DFT results

* amorphous InGaZnO4 of low density (5.53 g/cm³), O atom (neighbours Ga at 1.80 Å (which has 4 O), Zn at 1.94 Å (4 O), In at 2.22 Å (6 O); 2.55 Å from the defect) at an O vacancy holding two H (charge +1; as two H on metals; the missing O was bonded to 2 In, 1 Ga and 1 Zn; nearest metals Ga at 1.7 Å, Zn at 2.0 Å, In at 2.6 Å, In at 2.9 Å and Ga at 3.1 Å): r2SCAN (remark: a learned potential made the glass; the structure isn't a minimum in HSE06; this form is never the stable one in HSE06) isotropic hyperfine interaction constant of the ¹⁷O nucleus -20.0 MHz, ¹⁷O hyperfine coupling A_xx (smallest-magnitude principal value) -11.8 MHz, intermediate-magnitude ¹⁷O A-tensor principal component -12.0 MHz, largest-magnitude ¹⁷O A-tensor principal component -36.2 MHz